hydroxylated (001) face of monoclinic-phase ZrO2 with bridge-bonded OH at an areal density of 7.5 nm⁻², band of the antisymmetric Zr-O stretch of O bonded to Hf and two Zr (mixed with the skeletal bend at Hf bonded to three Cl and three O; one mode per cell) at the reacting site after the step O-H* + HfCl4 → O-HfCl3* + HCl, cell area 1.1 nm² | r2SCAN+rVV10 (remark: the product may have lower forms; less sure, as it couples to atoms that were held) | relative contribution of the named vibration to the band 37 %
α-cristobalite SiO2(101) surface with 4.9 single silanol groups per nm², band of the bend of OH bonded to Si (mixed with the bend of OH bonded to Ge; the highest in wavenumber of 3 such; one mode per cell) at the reacting site before the step Ge-O-H* + Hf(NMe2)4 → Ge-O-Hf(NMe2)3* + HNMe2 (earlier: GeCl4 binds at O-H and loses Cl as HCl, then H2O replaces the grafted group's Cl with OH, releasing HCl (three times)), cell area 1.6 nm² | r2SCAN+rVV10 | relative contribution of the named vibration to the band 53 %
amorphous InGaZnO4 with 6.9 OH per nm², band of the bend of OH bonded to Ga (mixed with the bend of OH bonded to two Zn; the lower in wavenumber of 2 such; one mode per cell) at the reacting site before the step O-H* + O-AlCl2* → (O)2AlCl* + HCl (earlier: AlCl3 monomer binds at O-H and loses Cl as HCl), 1.2 nm² cell | r2SCAN+rVV10 (remark: one small patch, and a learned potential made the glass; other bonds also changed, which the equation doesn't show) | relative contribution of the named vibration to the band 62 %
Mo(110) with no preadsorbed species, band of the rock of CH3 bonded to three Mo (mixed with the torsion of CH3 bonded to three Mo; the lower in wavenumber of 2 such; one mode per cell) at the reacting site after the step AlMe2(OiPr) → AlMe(OiPr)* + Me*, cell area 1.1 nm² | r2SCAN+rVV10 (remark: the product may have lower forms) | relative contribution of the named vibration to the band 44 %
β-Si3N4(0001) with 6.0 NH2 and 6.0 NH per nm², band of the antisymmetric Si-N stretch of NH bonded to two Si (one mode per cell) at the reacting site after the step N-H* + MoCl5 → N-MoCl4* + HCl, 1.5 nm² cell | r2SCAN+rVV10 (remark: other bonds also changed, which the equation doesn't show; the product may have lower forms; less sure, as it couples to atoms that were held) | relative contribution of the named vibration to the band 74 %
hydroxylated α-Al2O3(1-102) with terminal and bridging OH densities of 4.1 and 4.1 nm⁻², band of the rock of CH3 bonded to Si (the highest in wavenumber of 3 such; 3 modes per cell) at the reacting site after the step O-H* + SiMe3(NMe2) → O-SiMe3* + HNMe2, cell area 1.2 nm² | r2SCAN+rVV10 (remark: the product may have lower forms) | relative contribution of the named vibration to the band 78 %
hydroxylated monoclinic HfO2(-111) with terminal and bridging OH densities of 2.3 and 2.3 nm⁻² respectively, band of the torsion of OH bonded to Hf (mixed with the Hf-O stretch of OH bonded to Hf; one mode per cell) at the reacting site before the step O-H* + AlMe3 → O-AlMe2* + CH4, cell area 1.3 nm² | r2SCAN+rVV10 | relative contribution of the named vibration to the band 62 %
Ge(100)-(2×1), with one OH and one H on each dimer, and every OH on the same side of the row, band of the torsion of OH bonded to Ge (one mode per cell) at the reacting site after the step O-H* + HfCl4 → O-HfCl3* + HCl, 1.3 nm² cell | r2SCAN+rVV10 (remark: the product may have lower forms) | relative contribution of the named vibration to the band 65 %
Ru(0001) with no preadsorbed species, band of the wag of CH2 bonded to O and Ru (one mode per cell) at the reacting site after the step OMe* → H2C=O* + H* (earlier: OMe is adsorbed alone), cell area 1.0 nm² | r2SCAN+rVV10 (remark: the product may have lower forms) | relative contribution of the named vibration to the band 75 %
Si(100)-(2×1), with one H on each dimer atom, band of the skeletal bend at N bonded to two C and Mo (mixed with the skeletal bend at Mo bonded to three N and Si; Mo-N stretch of N bonded to two C and Mo; one mode per cell) at the reacting site after the step Si-H* + Mo(NtBu)2(NMe2)2 → Si-Mo(NtBu)2(NMe2)* + HNMe2, 1.2 nm² cell | r2SCAN+rVV10 (remark: the product may have lower forms; less sure, as it couples to atoms that were held) | relative contribution of the named vibration to the band 22 %
ZnO(0001) (wurtzite, hydroxylated, bridging OH 5.6/nm²), band of the bend of OH bonded to Mo and Zn (mixed with the Mo-O stretch of OH bonded to Mo and Zn; the lower in wavenumber of 2 such; one mode per cell) at the reacting site after the step O-H* + MoO2Cl2 → O-MoO2Cl* + HCl, cell area 1.1 nm² | r2SCAN+rVV10 (remark: the slab has an unscreened polarization field; the product may have lower forms) | relative contribution of the named vibration to the band 63 %